| crystal | symmetry | case | method | remark | result |
|---|---|---|---|---|---|
| the aqueous cleavage of the Ge-O bond of Ge(OH)3-OSiH3 (a cluster model of SiGe's oxide) by acid hydrolysis with H3O⁺ | - | 6 further explicit waters, etchant at 1 mol/L, associative path | ωB97M-V/SMD//B3LYP-D4 | this method missed its lab check; probably too high, as the hydronium must stay beside the bond | Gibbs energy of the reactant complex relative to the separated reactants (25 °C) 21.0 kJ/mol; Gibbs energy of the first transition state relative to the separated reactants (Ge-O forms, 25 °C) 37.7 kJ/mol; Gibbs energy of the first intermediate relative to the separated reactants (adduct, 25 °C) 37.7 kJ/mol; Gibbs energy of the second intermediate relative to the separated reactants (adduct, 25 °C) 40.5 kJ/mol; Gibbs energy of the third transition state relative to the separated reactants (Ge-O breaks and 2 H transfers, 25 °C) 47.2 kJ/mol; Gibbs energy of the product complex relative to the separated reactants (25 °C) 26.8 kJ/mol |
| diamond cubic silicon | #227 | Al–Pt defect pair (Al(Si)–Pt(Si)), net magnetization 0 μB (q = +1), 1 μB (q = 0) | r2SCAN | from an extrapolated curve; such barriers missed their lab check, and real ones can be far lower | classical capture barrier from the configuration-coordinate curves (electron capture at charge +1) 1.86 eV |
| α-Al2O3 | R-3c | interstitial Cu, net spin 1 μB at charge 0 and 0 μB at charge -1, in a metastable form at charge -1 | DD-r²SCAN | one charge is never the lowest (negative U); such values missed their lab check | vertical photoionization energy (electron release from charge -1) 3.23 eV; vertical emission energy if radiative (hole capture at charge -1) 6.92 eV |
| Li+P co-substituted rocksalt AlN (cation-site fractions: 16.7% Li, 16.7% P) | - | σ = 0, single SQS configuration, Al₃₂Li₈P₈N₄₈ | r²SCAN+rVV10 | not checked against measurements | lattice constant a 4.066 Å |
| a 3-atom Rh cluster on bare hexagonal La2O3(0001) | - | unreacted with the surface | rev-vdW-DF2 | the same calculation in r2SCAN+rVV10 missed its lab check | energy of the heaped or upright form less the flat-lying form 0.82 eV |
| β-silicon nitride | - | O–vacancy defect pair (O(N)–V(N)), 3-fold Si-coordinated N site (mean distance 1.73 Å) and 3-fold Si-coordinated N site (mean distance 1.74 Å), total magnetic moment 0 μB for q = 0 and 1 μB for q = -1, metastable configuration for q = 0 | HSE06 | such energies were too low in their lab check | vertical emission energy if radiative (electron capture at charge 0) 1.19 eV; vertical photoionization energy (electron release from charge -1) 3.44 eV; vertical emission energy if radiative (hole capture at charge -1) 2.33 eV; vertical photoionization energy (hole release from charge 0) 4.57 eV |
| Ni at the Σ5 (001) twist grain boundary in fcc Rh | - | solute on the Rh site 1.1 Å away from the interface plane, boundary area of 0.72 nm² per solute atom | r2SCAN | this method missed its lab check | segregation energy from a substitutional site in bulk Rh (negative if bound) -0.13 eV |
| cubic SrTiO3 (Pm-3m) with Ta on 6.25% of the Ti sites (1.0×10²¹ cm⁻³) | - | periodic array of neutral dopants, at the undoped r2SCAN lattice, no spin-orbit coupling | r2SCAN | not checked against measurements; forms that distort the whole host were lower | shift on doping of the lowest level into which the valence band edge splits -0.178 eV; spectral weight of the lowest level into which the valence band edge splits 11 %; shift on doping of the second-lowest level into which the valence band edge splits -0.060 eV; spectral weight of the second-lowest level into which the valence band edge splits 88 % |